Computed values

Formula  Space group  System  Theory  Remark  Relative enthalpy ΔH vs. the Cm polymorph [meV per atom]
CuZnO₂ (copper zinc oxide)  #166  at 12 GPa  r2SCAN+rVV10  doubtful: it includes the strain energy of another functional's geometry  -149.4